{"compound": "Hg4SeTe3", "space_group": "P-43m", "system": "-3.6% uniaxial strain along [111]", "method": "Stillinger-Weber (force field)", "volume [Å³/atom]": 31.8}